amorphous InGaZnO4 cooled from the melt at 3 K/ps, Ga atom (bonded to 5 O; 3.50 Å from the defect) at an O vacancy holding one H (charge +1; as H on metal; the missing O was bonded to 1 Ga and 3 Zn; nearest metals Ga at 1.8 Å, Zn at 1.9 Å, Zn at 2.9 Å, Zn at 3.1 Å and Ga at 3.3 Å)
functional: LAK on r²SCAN geometries
remark: such values missed their lab check; a learned potential made the glass; includes a lasting rearrangement of the glass
quadrupole coupling C_Q of ⁷¹Ga: -7.6 MHz

hydrogenated amorphous silicon carbonitride (SiCN:H) with 21% H (modelled as Si46N32C26H28), reaction Si-H + H2O → Si-OH + H2 of one molecule with one Si-H bond, at one 1.49 Å bond picked as typical, with the attacked Si bonded to 1 H, 1 N and 2 C, and the leaving H to 1 Si
functional: r²SCAN on r²SCAN+rVV10 geometries
remark: the same calculation in r2SCAN+rVV10 missed its lab check on reaction energies; the glass is a bond-switching model; other bonds change too; this glass's gap and easiest reactions may be those of defects
reaction energy (from the free gas and the empty glass, with the by-product removed to the gas, negative if favourable): -0.84 eV

clean TiN(100), RuO4 adsorbed on a full inhibitor layer of thiophene (bound by thiophene → C4H3S* + ½ H2; 3.9 per nm²), 1.78 nm² of surface per supercell
functional: rev-vdW-DF2//r²SCAN+rVV10
remark: not checked against measurements; its electronic state is in doubt
molecular adsorption energy (negative if bound): -3.28 eV

Ni adatom on CsCl-type NiAl(110), one per surface cell, surface cell area 93 Å²
functional: LAK + Boltzmann transport
remark: the same calculation in r2SCAN missed its lab check on pure metals
diffuseness 1 - p of electron scattering (share of drift momentum lost, 0 if specular): 0.400
added resistivity times thickness per surface of a thick film (averaged over current directions): 5.56 μΩ cm nm
added resistivity times thickness per surface of a thick film (current along [001]): 4.38 μΩ cm nm
added resistivity times thickness per surface of a thick film (current along [1-10]): 6.74 μΩ cm nm
diffuse-scattering cross-section per defect: 16.1 Å²
rise in resistivity times thickness over the clean surface's, scaled to one defect per nm²: 2.25 μΩ cm nm